Computed values

| formula | case | method | remark | result |
|---|---|---|---|---|
| amorphous InGaZnO4 (cooled at 270 K/ps) | Ga atom (bonded to 4 O; 2.90 Å from the defect) at an O vacancy with one H 2.7 Å away (charge -1; as H on metal; the missing O was bonded to 1 In, 1 Ga and 1 Zn; the metals nearest to the vacant site are In at 1.3 Å, Ga at 1.6 Å, Zn at 2.7 Å, In at 3.1 Å and Ga at 3.4 Å) | HSE06 on r2SCAN geometries | such values missed their lab check; a learned potential made the glass; metals trap two of the electrons, and in HSE06 such forms are almost never as stable as charge +1; the sign means little, as η is near 1 | gallium-71 quadrupolar coupling C_Q -20.5 MHz |
| a-Ga-Zn-O (cation ratio Ga:Zn = 1:5) | Ga atom (bonded to 4 O; 3.77 Å from the defect) at an O vacancy holding two H (charge 0; as two H on metals; the missing O was bonded to 1 Ga and 3 Zn; nearest metals Ga at 1.6 Å, Zn at 2.1 Å, Zn at 2.2 Å, Zn at 3.0 Å and Zn at 3.5 Å) | r2SCAN | such values missed their lab check; a learned potential made the glass; includes a lasting rearrangement of the glass | gallium-71 quadrupolar coupling C_Q 16.2 MHz; ηQ 0.46 |
| a-Ga-Zn-O (cation ratio Ga:Zn = 5:1) | Ga atom (bonded to 4 O; 2.94 Å from the defect) at an O vacancy (charge +2; the missing O was bonded to 3 Ga; nearest metals Ga at 2.2 Å, Ga at 2.3 Å, Ga at 2.4 Å, Ga at 2.9 Å and Ga at 3.3 Å) | HSE06 on r2SCAN geometries | such values missed their lab check; a learned potential made the glass | gallium-71 quadrupolar coupling C_Q 15.1 MHz |
| non-crystalline In–Ga–Zn oxide with [In]:[Ga]:[Zn] = 3:1:1 | Ga atom (bonded to 5 O; to 4 O without the defect; 3.27 Å from the defect) at an O vacancy with one H 3.9 Å away (charge -1; as H on metal; the missing O was bonded to 2 In and 1 Zn; the metals nearest to the vacant site are Ga at 1.1 Å, Zn at 1.8 Å, Zn at 2.0 Å, In at 3.3 Å and Zn at 3.4 Å) | LAK on r2SCAN geometries | such values missed their lab check; a learned potential made the glass; it may ionize in a larger cell; metals trap two of the electrons, and in HSE06 such forms are almost never as stable as charge +1 | gallium-71 quadrupolar coupling C_Q 25.1 MHz |
| Ga2O3 in the amorphous phase | Ga atom (bonded to 4 O at 1.79 to 1.88 Å), quenched, defect-free, sample ID 5 | r2SCAN with semicore states | such values missed their lab check; a learned potential made the glass; the sign means little, as η is near 1 | gallium-71 quadrupolar coupling C_Q -23.2 MHz |
| non-crystalline In–Ga–Zn oxide with [In]:[Ga]:[Zn] = 1:4:1 | Ga atom (bonded to 4 O; 4.00 Å from the defect) at an O vacancy holding one H (charge -1; as H on metal; the missing O was bonded to 3 Ga and 1 Zn; nearest metals Ga at 1.5 Å, Ga at 1.8 Å, Zn at 2.2 Å, Ga at 2.4 Å and Zn at 3.4 Å) | HSE06 on r2SCAN geometries | such values missed their lab check; a learned potential made the glass; it may ionize in a larger cell; metals trap two of the electrons, and in HSE06 such forms are almost never as stable as charge +1 | gallium-71 quadrupolar coupling C_Q 19.1 MHz |
| amorphous In-Ga oxide (In:Ga = 1:5) | Ga atom (bonded to 6 O; to 5 O without the defect; 2.67 Å from the defect) at interstitial H (charge -1; as a hydroxyl; nearest metals Ga at 2.3 Å, Ga at 2.7 Å, Ga at 2.7 Å, Ga at 2.7 Å and In at 2.8 Å) | HSE06 on r2SCAN geometries | such values missed their lab check; a learned potential made the glass; metals trap two of the electrons, and in HSE06 such forms are almost never as stable as charge +1; includes a lasting rearrangement of the glass | gallium-71 quadrupolar coupling C_Q 25.3 MHz |
| a-Ga-Zn-O (cation ratio Ga:Zn = 2:1) | Ga atom (neighbours O at 1.82, 1.85, 1.89 and 1.92 Å; nearest metal Zn at 2.63 Å; 2.88 Å from the defect) at interstitial H (charge +1; as a hydroxyl; nearest metals Ga at 2.4 Å, Ga at 2.4 Å, Ga at 2.6 Å, Ga at 2.9 Å and Ga at 2.9 Å) | HSE06 on r2SCAN geometries | such values missed their lab check; a learned potential made the glass; includes a lasting rearrangement of the glass; the sign means little, as η is near 1 | gallium-71 quadrupolar coupling C_Q -24.9 MHz; ηQ 0.97 |
| a-Ga-Zn-O (cation ratio Ga:Zn = 1:1) | Ga atom (bonded to 5 O at 1.95 to 2.02 Å), quenched, defect-free, sample ID 5 | LAK on r2SCAN geometries | such values missed their lab check; a learned potential made the glass | gallium-71 quadrupolar coupling C_Q 16.8 MHz |
| amorphous In-Ga-Zn oxide (In:Ga:Zn = 2:3:1) | Ga atom (bonded to 5 O at 1.84 to 2.11 Å), defect-free, quenched sample 5 | LAK on r2SCAN geometries | such values missed their lab check; a learned potential made the glass; the sign means little, as η is near 1 | gallium-71 quadrupolar coupling C_Q 6.1 MHz |
| non-crystalline In–Ga–Zn oxide with [In]:[Ga]:[Zn] = 3:2:1 | Ga atom (bonded to 4 O; 3.80 Å from the defect) at an O vacancy holding two H (charge +2; as one H on metal and a hydroxyl; the missing O was bonded to 1 In, 1 Ga and 1 Zn; nearest metals Zn at 1.9 Å, Ga at 1.9 Å, In at 2.3 Å, Ga at 3.3 Å and In at 3.7 Å) | HSE06 on r2SCAN geometries | such values missed their lab check; a learned potential made the glass | gallium-71 quadrupolar coupling C_Q -19.4 MHz |
| a-In-Ga-O (cation ratio In:Ga = 1:2) | Ga atom (neighbours O at 1.83, 1.96, 2.05 and 2.07 Å; H at 1.68 Å; nearest metal Ga at 2.94 Å; 1.68 Å from the defect) at an O vacancy holding two H (charge 0; as two H on metals; the missing O was bonded to 1 In and 2 Ga; nearest metals Ga at 2.0 Å, Ga at 2.2 Å, In at 2.3 Å, Ga at 2.8 Å and Ga at 3.5 Å) | r2SCAN | such values missed their lab check; a learned potential made the glass | gallium-71 quadrupolar coupling C_Q 25.2 MHz; ηQ 0.58 |
| non-crystalline In–Ga–Zn oxide with [In]:[Ga]:[Zn] = 1:2:1 | Ga atom (neighbours O at 1.80, 1.85 and 1.86 Å; H at 1.58 Å; nearest metal Zn at 2.98 Å; 1.58 Å from the defect) at an O vacancy with one H 2.4 Å away (charge -1; as H on metal; the missing O was bonded to 3 Ga; the metals nearest to the vacant site are Ga at 1.4 Å, Zn at 2.0 Å, Ga at 2.3 Å, Zn at 3.0 Å and Ga at 3.2 Å) | HSE06 on r2SCAN geometries | such values missed their lab check; a learned potential made the glass; metals trap two of the electrons, and in HSE06 such forms are almost never as stable as charge +1 | gallium-71 quadrupolar coupling C_Q 9.8 MHz; ηQ 0.72 |